compound	symmetry	system	theory	remark	result
triclinic C4H5BrIN3	P-1	-	HSE06+D3	-	calculated band gap 3.0 eV
orthorhombic CH4N2O	P21212	2 GPa	HSE06+D3(BJ)	-	calculated band gap 7.2 eV
tetragonal Ag-In compound Ag4In3	I4/mmm	5 GPa	r2SCAN	-	change in volume -5.645 %
orthorhombic CsMg3CdSb3 (cesium magnesium cadmium antimonide)	Pmm2	-	r²SCAN+D3(BJ)	-	hole mass (harmonic mean over directions) 0.344 m_e
orthorhombic Pb3CdSe4 (lead cadmium selenide)	Amm2	2 GPa	evGW0@PBEsol	doubtful	extinction coefficient at 589 nm 1.537
CaCu2Al	R-3m	-	SevenNet-l3i5 (machine-learned potential)	-	volume 20 Å³/atom
orthorhombic Pb2SeSnTe2	Immm	-	PET-OMat-S (machine-learned potential)	-	bulk modulus 42 GPa
tetragonal CsGeN	P4/nmm	-	PET-MAD-S 1.6+D3(BJ) (machine-learned potential)	-	volume 32 Å³/atom
rhombohedral Cr3MnSe8 (chromium manganese selenide)	R-3m	-4.5% equibiaxial strain in (0001), other strain components zero	PBEsol+DMFT	-	largest lasting moment of a d shell in the paramagnet 2.844 μB; largest instantaneous moment of a d shell 3.148 μB
tetragonal Dy-Cu-Ga compound DyCu2Ga2	I4/mmm	-	PBEsol+SOC	-	calculated band gap 0.0 eV
cubic CaMoF6 (calcium molybdenum fluoride)	Fm-3m	-	PET-OMat-S (machine-learned potential)	-	volume 19 Å³/atom
FeCoC	P2/m	spins up-down-up-down	PBEsol	-	largest spin moment on one atom 1.099 μB; energy relative to the parallel start 59.31 meV per Fe atom; density of states within about 0.4 eV of the Fermi level 1.124 states/eV per atom
tetragonal RuSi2 (ruthenium silicide)	P4/mmm	-	PBEsol	-	elastic constant C13 110.5 GPa; elastic constant C33 429.6 GPa; elastic constant C44 76.30 GPa; Poisson's ratio (Hill average) 0.273; longitudinal speed of sound in a polycrystal 7.269 km/s; transverse speed of sound in a polycrystal 4.061 km/s
orthorhombic Ge2Si3	Imma	ε_biax = -2% in the (010) plane	PBEsol	-	calculated band gap 0.0 eV
cubic F3HK4	Pm-3m	-	PET-MAD-S 1.6 (machine-learned potential)	-	shear modulus (Hill average) 18.86 GPa; Young's modulus (Hill average) 46.48 GPa; elastic constant C11 65.64 GPa; elastic constant C12 10.62 GPa; elastic constant C44 14.58 GPa; Poisson's ratio (Hill average) 0.233
tetragonal Pt6InSb (platinum indium antimonide)	P4/mmm	-	PBEsol	without LO-TO splitting	highest zone-center phonon 177 cm-1